dissociation of adsorbed CCCCC to adsorbed CCCC and C on the Ru/Si termination of CsCl-type RuSi(110); harmonic transition-state theory on optB88-vdW//rev-vdW-DF2 (remark: the same calculation in rev-vdW-DF2 missed its lab check on barriers); log10 of the forward rate constant in s⁻¹ at 200 °C -6.3; log10 of the forward rate constant in s⁻¹ at 300 °C -3.1; log10 of the forward rate constant in s⁻¹ at 400 °C -0.8
the reaction SiBr3N(CH3)2* → N(CH3)2* + SiBr3* on Si-terminated C49-TiSi2(021) (axes a < c < b); harmonic transition-state theory on r2SCAN+rVV10//rev-vdW-DF2 (remark: the same calculation in rev-vdW-DF2 missed its lab check on barriers; only an estimate, as no saddle converged); log10 of the forward rate constant in s⁻¹ at 200 °C -2.6; log10 of the forward rate constant in s⁻¹ at 300 °C 0.1; log10 of the forward rate constant in s⁻¹ at 400 °C 2.0; log10 of the reverse rate constant in s⁻¹ at 300 °C, per site at unit coverages -8.0; log₁₀ of the surface reaction probability per collision from the gas phase at 300 °C -12.1
ring opening of adsorbed cyclo[C(CH$_2$CH$_3$)(O)CHCHCHCH] to CH$_3$CH$_2$C(O)CHCHCHCH* on Ru(0001); harmonic transition-state theory on RPBE//rev-vdW-DF2; log10 of the forward rate constant in s⁻¹ at 200 °C 5.8; log10 of the forward rate constant in s⁻¹ at 300 °C 7.1; log10 of the forward rate constant in s⁻¹ at 400 °C 8.0; log10(k_−1/s⁻¹), reverse step, T = 300 °C 1.9
carbon-depositing step CHC* → CH* + C* on the (111) face of iridium; harmonic transition-state theory on RPBE//rev-vdW-DF2; log10 of the forward rate constant in s⁻¹ at 200 °C 4.8; log10 of the forward rate constant in s⁻¹ at 300 °C 6.1; log10 of the forward rate constant in s⁻¹ at 400 °C 7.1; log10 of the reverse rate constant in s⁻¹ at 300 °C, per site at unit coverages 0.7
reaction Mo(PhEt)2* → Mo(cyclo[C(CHCH3)CHCHCHCHCH])(PhEt)* + H* on Mo(110) precovered with 4.6 NH per nm², 1.75 nm² cell, PhEt: ethylbenzene; harmonic transition-state theory on r2SCAN+rVV10//rev-vdW-DF2 (remark: the same calculation in rev-vdW-DF2 missed its lab check on clean surfaces' barriers; may be too fast, as any rise to the separated fragments isn't counted); log10 of the forward rate constant in s⁻¹ at 200 °C 12.7; log10 of the forward rate constant in s⁻¹ at 300 °C 12.8; log10 of the forward rate constant in s⁻¹ at 400 °C 12.8
reaction SiH3Cl* → SiH3* + Cl* on Si-terminated NiSi2(111) precovered with 3.3 (EtCp) per nm², lateral cell area: 1.54 nm²; harmonic transition-state theory on optB88-vdW//rev-vdW-DF2 (remark: the same calculation in rev-vdW-DF2 missed its lab check on clean surfaces' barriers; the layer has a lower arrangement that the search missed; the barrier may be too high, as the path starts above the reactants' lowest state; the surface itself rearranges; the search may have missed a lower arrangement of the layer); log10 of the forward rate constant in s⁻¹ at 200 °C -3.7; log10 of the forward rate constant in s⁻¹ at 300 °C -1.1; log10 of the forward rate constant in s⁻¹ at 400 °C 0.8; log10 of the unblocked reaction probability per gas-surface encounter at 300 °C (no blocking by the layer) -13.0
dissociation of adsorbed MoNCl into adsorbed MoN and Cl on Mo/N-terminated β-Mo$_2$N(001); harmonic transition-state theory on optB88-vdW//rev-vdW-DF2 (remark: the same calculation in rev-vdW-DF2 missed its lab check on barriers; the saddle has no imaginary mode on a rigid slab); log10 of the forward rate constant in s⁻¹ at 200 °C 5.1; log10 of the forward rate constant in s⁻¹ at 300 °C 6.4; log10 of the forward rate constant in s⁻¹ at 400 °C 7.3; log10 of the reverse rate constant in s⁻¹ at 300 °C, per site at unit coverages 11.4
the reaction SiH2Br* → SiH2* + Br* on Si-terminated NbSi2(10-12); harmonic transition-state theory on rev-vdW-DF2 (remark: this method missed its lab check on barriers; no saddle, as the path falls straight to the products); log10 of the forward rate constant in s⁻¹ at 200 °C 10.5; log10 of the forward rate constant in s⁻¹ at 300 °C 10.8; log10 of the forward rate constant in s⁻¹ at 400 °C 11.1; log10 of the reverse rate constant in s⁻¹ at 300 °C, per site at unit coverages 5.6
the reaction SiCl4* → SiCl3* + Cl* on Rh(111); harmonic transition-state theory on optB88-vdW//rev-vdW-DF2 (remark: the same calculation in rev-vdW-DF2 missed its lab check on barriers; the saddle is mainly another motion than the bond's breaking); log10 of the forward rate constant in s⁻¹ at 200 °C 8.3; log10 of the forward rate constant in s⁻¹ at 300 °C 9.0; log10 of the forward rate constant in s⁻¹ at 400 °C 9.4; log10 of the reverse rate constant in s⁻¹ at 300 °C, per site at unit coverages -5.3; log₁₀ of the surface reaction probability per collision from the gas phase at 300 °C -1.3
the reaction Si(CH3)(N(C(CH3)(NCH3))(CH3))* → Me-amd* + SiCH3* on Cu(111), Me-amd: N,N'-dimethylacetamidinate; harmonic transition-state theory on rev-vdW-DF2 (remark: this method missed its lab check on barriers); log10 of the forward rate constant in s⁻¹ at 200 °C 7.6; log10 of the forward rate constant in s⁻¹ at 300 °C 8.4; log10 of the forward rate constant in s⁻¹ at 400 °C 9.0; log10 of the reverse rate constant in s⁻¹ at 300 °C, per site at unit coverages 9.9
reaction Mo(N(CH3)2)4* → Mo(N(CH3)2)3* + N(CH3)2* on Si-terminated tetragonal MoSi2(112); harmonic transition-state theory on r2SCAN+rVV10//rev-vdW-DF2 (remark: the same calculation in rev-vdW-DF2 missed its lab check on barriers; the path may rise further; the barrier may be too low, as DFT didn't follow the whole path; only an estimate, as no saddle converged); log10 of the forward rate constant in s⁻¹ at 200 °C 8.2; log10 of the forward rate constant in s⁻¹ at 300 °C 9.0; log10 of the forward rate constant in s⁻¹ at 400 °C 9.5; log10 of the reverse rate constant in s⁻¹ at 300 °C, per site at unit coverages -24.9; log₁₀ of the surface reaction probability per collision from the gas phase at 300 °C 0.0
surface reaction SiCl$_3$N(C(CH$_3$)(NCH$_3$))(CH$_3$)(ads) → SiCl$_2$N(C(CH$_3$)(NCH$_3$))(CH$_3$)(ads) + Cl(ads) on CoSi(100) (Co/Si termination); harmonic transition-state theory on RPBE//rev-vdW-DF2 (remark: a lower, chelated state may have been missed; DFT didn't follow the whole path; the reactant is unbound in this method, so this means little); log10 of the forward rate constant in s⁻¹ at 200 °C 8.3; log10 of the forward rate constant in s⁻¹ at 300 °C 8.9; log10 of the forward rate constant in s⁻¹ at 400 °C 9.4